{"compound": "Si (001) (2×1 phase, H-capped elsewhere)", "system": "band of the rock of SiH3 bonded to Ge (4 modes per cell) at the reacting site after the step Si2H6(g) → SiH3* + SiH3* (at neighbouring atoms of two dimers in one row (bare Ge and bare Ge)), lateral cell size 2.4 nm²", "method": "DFT (PBEsol)", "remark": "not checked against measurements; the product may have lower forms; rough, from few k-points", "infrared intensity (per cell, summed over both in-plane directions) [km/mol]": 19}
{"compound": "NH2-functionalized (101) face of α-cristobalite SiO2 (4.9 groups/nm²)", "system": "band of the rock of CH3 bonded to C (mixed with the C-C stretch of CH3 bonded to C; the 3rd highest in wavenumber of 4 such; 2 modes per cell) at the reacting site after the step N-H* + Hf(NEtMe)4 → N-Hf(NEtMe)3* + HNEtMe, lateral cell size 1.6 nm²", "method": "rev-vdW-DF2", "remark": "not checked against measurements; one of several forms of this termination; the product may have lower forms", "infrared intensity (per cell, field normal to the surface) [km/mol]": 16}
{"compound": "amorphous Si3N4 with 4.3 F and 4.3 NH per nm²", "system": "band of the bend of NH bonded to two Si (mixed with the antisymmetric Si-N stretch of NH bonded to two Si; the higher in wavenumber of 2 such; 4 modes per cell), lateral cell size 1.2 nm²", "method": "DFT (PBEsol)", "remark": "not checked against measurements; one small patch, and a learned potential made the glass; rough, from few k-points", "infrared intensity (per cell, summed over both in-plane directions) [km/mol]": 1500}
{"compound": "otherwise H-covered Ge(001)-2×1, with its top layer of Si", "system": "band of the bend of H bonded to two Si (mixed with the bend of SiH bonded to two Ge; the higher in wavenumber of 2 such; one mode per cell) at the reacting site after the step Cl* + H* → HCl(g) (with both atoms from the first of two neighbouring top atoms that aren't dimerised (SiH-Cl and SiH-H); each site atom also has an outer H), 2.6 nm² cell", "method": "DFT (PBEsol)", "remark": "not checked against measurements; the product may have lower forms", "infrared intensity (per cell, field normal to the surface) [km/mol]": 1.3}
{"compound": "hydroxylated α-Al2O3(0001), with 15.3 bridging OH per nm²", "system": "band of the bend of OH bonded to two Al (the highest in wavenumber of 3 such; one mode per cell) at the reacting site before the step O-H* + SiMe2(NMe2)2 → O-SiMe2(NMe2)* + HNMe2, 1.4 nm² cell", "method": "rev-vdW-DF2", "remark": "not checked against measurements", "infrared intensity (per cell, field normal to the surface) [km/mol]": 2.3}
{"compound": "H-passivated Si0.5Ge0.5(100)-2×1 surface with one H atom per dimer atom", "system": "band of the rock of CH3 bonded to Si (the highest in wavenumber of 3 such; 3 modes per cell) at the reacting site after the step Si-H* + SiMe3(NMe2) → Si-SiMe3* + HNMe2, lateral cell size 1.2 nm²", "method": "DFT (PBEsol)", "remark": "not checked against measurements; one random arrangement of the alloy; the product may have lower forms; rough, from few k-points", "infrared intensity (per cell, summed over both in-plane directions) [km/mol]": 240}
{"compound": "AlN(0001), with NH2 on three in four of the top Al atoms and NH3 on the rest", "system": "band of the Al-N stretch of NH3 bonded to Al (mixed with the motion of the slab's own bonds; wag of NH2 bonded to Al; 4 modes per cell), 1.0 nm² cell", "method": "rev-vdW-DF2", "remark": "not checked against measurements; the slab has an unscreened polarization field", "infrared intensity (per cell, field normal to the surface) [km/mol]": 4.1}